Task: estimate the DFT (PBEsol) result for Si4GeSn3 in Amm2.
Answer: lattice constant a 4.173 Å, lattice constant b 8.204 Å and lattice constant c 11.83 Å